Task: estimate the PET-MAD-S 1.6 (machine-learned potential) result for Ag2Cu3InSn2 (space group Pm) (+4.5% shear strain between [001] and [010]).
Answer: elastic strain energy 2.460 meV atom⁻¹ and stress in shear 0.983 GPa

Task: estimate the vdW-DF2 result for K2ClBr (space group R-3m) (-2% biaxial strain in the (0001) plane).
Answer: elastic strain energy 2.127 meV atom⁻¹ and mean biaxial stress (tension positive) -0.502 GPa

Task: estimate the MACE-MPA-0 (machine-learned potential) result for FeNiCdZn (space group Pmm2) (+2.4% biaxial strain in the (001) plane, other dimensions held).
Answer: elastic strain energy 12.14 meV atom⁻¹ and mean biaxial stress (tension positive) 5.201 GPa

Q: What does MACE-MPA-0+D3(BJ) (machine-learned potential) give for Al2TaNbO8 (space group Cm) (-1.5% biaxial strain in the (001) plane)?
A: The elastic strain energy is 5.891 meV atom⁻¹ and the mean biaxial stress (tension positive) is -5.338 GPa.

Q: What does r2SCAN give for TaWNi6 (space group P-6m2) (-2.4% biaxial strain in the (0001) plane) (remark: doubtful)?
A: The elastic strain energy is 23.92 meV atom⁻¹.

Q: What does PET-MAD-S 1.6 (machine-learned potential) give for NaAgCl2 (space group P-3m1) (-2.25% biaxial strain in the (0001) plane, other dimensions held)?
A: The elastic strain energy is 5.458 meV atom⁻¹ and the mean biaxial stress (tension positive) is -1.869 GPa.

Task: estimate the CHGNet 0.3.0+D3(BJ) (machine-learned potential) result for ScGaAlN3 (space group I4mm) (-2% biaxial strain in the (001) plane).
Answer: elastic strain energy 6.139 meV atom⁻¹ and mean biaxial stress (tension positive) -5.530 GPa

Task: estimate the MACE-MPA-0 (machine-learned potential) result for Sc3Ga2AlN6 (space group P3m1) (+3% biaxial strain in the (0001) plane, other dimensions held).
Answer: elastic strain energy 21.03 meV atom⁻¹ and mean biaxial stress (tension positive) 8.277 GPa

Task: estimate the PBEsol result for Al5P4As (space group I-4) (+2.4% uniaxial strain along [001], other dimensions held).
Answer: elastic strain energy 4.522 meV atom⁻¹ and uniaxial stress (+ tensile, − compressive) 2.922 GPa

Q: What does PBE+D3(BJ) give for gamma-gallium selenide (+0.8% biaxial strain in the (0001) plane)?
A: The elastic strain energy is 0.910 meV atom⁻¹ and the mean biaxial stress (tension positive) is 0.858 GPa.

Task: estimate the PBE result for Ge3SSeTe (space group P3m1) (-2.25% biaxial strain in the (11-20) plane, other dimensions held).
Answer: elastic strain energy 7.127 meV atom⁻¹ and mean biaxial stress (tension positive) -2.251 GPa

Q: What does CHGNet 0.3.0 (machine-learned potential) give for HfTiCSi (space group R3m) (+4.5% biaxial strain in the (0001) plane, other dimensions held)?
A: The elastic strain energy is 48.68 meV atom⁻¹ and the mean biaxial stress (tension positive) is 11.20 GPa.

Q: What does SevenNet-0 (machine-learned potential) give for Na2AgI3 (space group P-3m1) (+1.6% biaxial strain in the (0001) plane)?
A: The elastic strain energy is 1.372 meV atom⁻¹ and the mean biaxial stress (tension positive) is 0.436 GPa.

Q: What does PET-OMAD-S (machine-learned potential) give for TaNbC2 (space group R-3m) (-1.5% uniaxial strain along [1-100])?
A: The elastic strain energy is 2.480 meV atom⁻¹ and the uniaxial stress (+ tensile, − compressive) is -4.804 GPa.

Q: What does PET-OMat-S (machine-learned potential) give for MnAu2 (space group I4/mmm) (+2.4% biaxial strain in the (001) plane, other dimensions held)?
A: The elastic strain energy is 13.56 meV atom⁻¹ and the mean biaxial stress (tension positive) is 5.007 GPa.

Q: What does SevenNet-l3i5 (machine-learned potential) give for Ta2Nb2CN3 (space group P-6m2) (+1.6% biaxial strain in the (0001) plane)?
A: The elastic strain energy is 5.185 meV atom⁻¹ and the mean biaxial stress (tension positive) is 4.220 GPa.